[PBEsol] alpha′-Ag3In [Pm-3m]: density of states within about 0.4 eV of the Fermi energy = 0.294 states/eV per atom
[HSE06] Ti2CrCo [P4/mmm]: density of states within about 0.4 eV of the Fermi energy = 0.623 states/eV per atom
[PBEsol] V5Pd [P4/mmm]: density of states within about 0.4 eV of the Fermi energy = 1.198 states/eV per atom
[HSE06] Ag2Au [P-3m1]: density of states within about 0.4 eV of the Fermi energy = 0.226 states/eV per atom
[SCAN] FeRuSi4 [P4/mmm], superlattice with 1/1 periodicity: density of states within about 0.4 eV of the Fermi energy = 0.315 states/eV per atom
[r2SCAN] Sr2MgGa7 [P-4m2]: density of states within about 0.4 eV of the Fermi energy = 0.221 states/eV per atom
[r2SCAN+SOC] HfNbSi [Ima2]: density of states within about 0.4 eV of the Fermi energy = 0.527 states/eV per atom
[MS-PBEl] TiCo2CuAl2 [Amm2]: density of states within about 0.4 eV of the Fermi energy = 0.536 states/eV per atom
[LDA] TaNb3Co2Ni2 [I4mm], 1 + 1 superlattice: density of states within about 0.4 eV of the Fermi energy = 0.905 states/eV per atom
[r2SCAN] D022 NbAl3 [I4/mmm]: density of states within about 0.4 eV of the Fermi energy = 0.157 states/eV per atom
[r2SCAN] Hf2V4AsP [C2/m], 2 + 2 superlattice: density of states within about 0.4 eV of the Fermi energy = 0.537 states/eV per atom
[PBEsol] Nb6InSn [P-4m2], superlattice with 2/2 periodicity (remark: doubtful: the average over energy may be far from the value at the Fermi level itself, and can even change the other way): density of states within about 0.4 eV of the Fermi energy = 1.225 states/eV per atom
[PBEsol] SnAu [P6/mmm], superlattice with 4/4 periodicity: density of states within about 0.4 eV of the Fermi energy = 0.385 states/eV per atom
[HISS] HfTi2AlN [Cmcm]: density of states within about 0.4 eV of the Fermi energy = 0.360 states/eV per atom
[r2SCAN] VCrB2 [Amm2], superlattice with 1/1 periodicity: density of states within about 0.4 eV of the Fermi energy = 0.497 states/eV per atom
[PBEsol] SrO4 [P2/m] (remark: doubtful: a reported test of magnetic order or of stability may not show what is said of it): density of states within about 0.4 eV of the Fermi energy = 1.055 states/eV per atom